Calculated properties

Formula, Symmetry, Theory, Bulk modulus [GPa]
trigonal Zn2TeSe, P3m1, MACE-MPA-0 (machine-learned potential), 48
trigonal GeSi5, P3m1, GFN1-xTB (tight binding), 83